Simulation summary

ordered CdS0.25Se0.5Te0.25 (space group Pm, #6) by GGA-PBEsol → formation energy -0.5 eV per atom